Simulation summary

trigonal As8Ga9N (P31m), +2.4% biaxial strain parallel to (10-10)
functional: r²SCAN
energy relative to the unstrained structure: 12.29 meV atom⁻¹
average in-plane stress (tensile positive): 3.806 GPa

VPdPt2 (P4/mmm)
functional: SevenNet-0 (machine-learned potential)
volume per atom: 15 Å³ per atom

orthorhombic CdMg2Te4Zn (Pmm2), strained +2.25% in shear between [010] and [100]
functional: GW (G₀W₀@HSE06)
computed Eg^dir: 2.849 eV

MgS (P42/mnm)
functional: r²SCAN+D3(BJ)
computed band-gap energy: 4.1 eV

Mo2WRu3Ni6 (C2/m)
functional: vdW-DF
mean density of states in a window of roughly ±0.4 eV centred on EF: 0.894 states/eV per atom

D019 Al3Ti
functional: GGA-PBEsol
volume per atom: 16 Å³ per atom

MoSi2-type Au2Al (I4/mmm), -0.5% biaxial strain in the (001) plane
functional: r²SCAN
mean density of states in a window of roughly ±0.2 eV centred on EF: 0.221 states/eV per atom
Fermi velocity averaged over the Fermi surface: 12.33 10⁵ m/s
energy relative to the unstrained structure: 0.383 meV atom⁻¹
average in-plane stress (tensile positive): -0.777 GPa

monoclinic Ge3Se8Sn (C2)
functional: r²SCAN
electron effective mass m*: 0.36 m0